DFT results

Q: What does r²SCAN+rVV10 give for Sc2Co12P7 (P-6)?
A: The enthalpy of formation is -0.75 eV per atom.

Q: What does r²SCAN give for CrSr$_{3}$N$_{4}$ (Pbca, no. 61)?
A: The enthalpy of formation is -1.08 eV per atom.

Task: estimate the r²SCAN result for Zr6AlN (R-3).
Answer: enthalpy of formation -0.59 eV per atom

Task: estimate the r²SCAN result for CuKO$_{2}$ (Cmcm, no. 63).
Answer: enthalpy of formation -1.16 eV per atom

Q: What does r²SCAN give for Ti$_{16}$N$_{15}$ (Im$\bar{3}$m, no. 229) (spin-paired calculation)?
A: The enthalpy of formation is -1.91 eV per atom.

Q: What does r²SCAN give for MgRh3 (Imm2)?
A: The enthalpy of formation is -0.27 eV per atom.

Task: estimate the r²SCAN+rVV10 result for ZnSr$_{2}$AsN (P2$_{1}$/m, no. 11).
Answer: enthalpy of formation -1.02 eV per atom

Task: estimate the r²SCAN+rVV10 result for Sn$_{2}$TiSe$_{4}$ (Pbam, no. 55).
Answer: enthalpy of formation -0.77 eV per atom

Q: What does r²SCAN give for Ca$_{3}$AsN (Pnma, no. 62)?
A: The enthalpy of formation is -1.30 eV per atom.

Task: estimate the r²SCAN+rVV10 result for Hg$_{2}$TeSe (R3m, no. 160).
Answer: enthalpy of formation -0.18 eV per atom

Task: estimate the r²SCAN result for TlSc$_{3}$ (P6$_{3}$/mmc, no. 194).
Answer: enthalpy of formation -0.29 eV per atom

Q: What does r²SCAN+U give for Mo$_{8}$HgCa$_{7}$Ba$_{8}$F$_{56}$ (P1, no. 1)?
A: The enthalpy of formation is -3.55 eV per atom.

Q: What does r²SCAN give for Ba3Ga2O6 (C2/c)?
A: The enthalpy of formation is -2.59 eV per atom.

Task: estimate the r²SCAN result for Sc$_{3}$Se (P$\bar{6}$m2, no. 187).
Answer: enthalpy of formation -0.83 eV per atom

Task: estimate the r²SCAN+rVV10 result for BaLaZnTe3 (Pnma).
Answer: enthalpy of formation -1.45 eV per atom

Task: estimate the r²SCAN+rVV10 result for SnMgAsP (Cc, no. 9).
Answer: enthalpy of formation -0.40 eV per atom

Task: estimate the GGA-PBEsol result for In$_{2}$CuCa (Cmcm, no. 63).
Answer: enthalpy of formation -0.36 eV per atom

Task: estimate the r²SCAN result for CdPd$_{6}$V (P4/mmm, no. 123).
Answer: enthalpy of formation -0.31 eV per atom

Q: What does r²SCANh give for HgPbS (P2$_{1}$/m, no. 11)?
A: The enthalpy of formation is -0.33 eV per atom.

Task: estimate the r²SCAN result for LaMgNi8B2 (P6/mmm).
Answer: enthalpy of formation -0.34 eV per atom

Q: What does r²SCAN+rVV10 give for Au$_{3}$Zr (Pmmn, no. 59)?
A: The enthalpy of formation is -0.55 eV per atom.

Q: What does r²SCAN+rVV10 give for Bi$_{4}$Sc$_{5}$Se (I4/mmm, no. 139)?
A: The enthalpy of formation is -1.02 eV per atom.

Q: What does r²SCAN give for ErAu2 (I4/mmm)?
A: The enthalpy of formation is -0.97 eV per atom.

Task: estimate the r²SCAN result for ScBiSe$_{3}$ (P2$_{1}$/m, no. 11).
Answer: enthalpy of formation -1.16 eV per atom

Q: What does r²SCAN+U give for Ti$_{5}$Mn$_{3}$Li$_{4}$O$_{16}$ (Pm, no. 6)?
A: The enthalpy of formation is -2.79 eV per atom.

Task: estimate the BEEF-vdW result for SnNi$_{2}$Sc$_{2}$ (P4/mbm, no. 127).
Answer: enthalpy of formation -0.61 eV per atom

Q: What does r²SCAN give for HgCa$_{3}$N (Pm$\bar{3}$m, no. 221)?
A: The enthalpy of formation is -0.79 eV per atom.

Q: What does r²SCAN+D4 give for GeAs$_{2}$Te$_{4}$ (R$\bar{3}$m, no. 166)?
A: The enthalpy of formation is 0.01 eV per atom.

Q: What does r²SCAN+rVV10 give for Zn2NBr (Pna21)?
A: The enthalpy of formation is -0.52 eV per atom.

Q: What does HSE give for TiZr$_{3}$Sr$_{4}$O$_{12}$ (P2$_{1}$, no. 4)?
A: The enthalpy of formation is -3.37 eV per atom.

Q: What does r²SCAN give for L12 SnNi$_{3}$?
A: The enthalpy of formation is -0.13 eV per atom.
Experimentally, SnNi3 (MgCd3 type, P63/mmc) has a formation enthalpy of -24.6 kcal/mol, or -0.267 eV/atom (298 K).

Task: estimate the HSE result for LaSnSbO6 (P312).
Answer: enthalpy of formation -2.20 eV per atom